DD-PBE0 run on Si self-diffusion along the Σ7 (321)[-111] symmetric tilt grain boundary in diamond-cubic Si, defect charge state 0 (remark: not checked against measurements) finished: energy required to form a Si vacancy = 0.90 eV, Si self-interstitial atom formation energy = 1.60 eV